DFT results

crystal & symmetry & method & result \\
\hline
FeCo5Pt2 & P4/mmm & r²SCAN & ρ 12.51 g/cm^3; decomposition energy (negative if stable) 42 meV per atom; cohesive energy 5.08 eV per atom; Fermi-level density of states 0.69 per eV per atom \\
RbPaS3 & I4/mcm & r²SCAN & ρ 4.73 g/cm^3; cohesive energy 5.02 eV per atom \\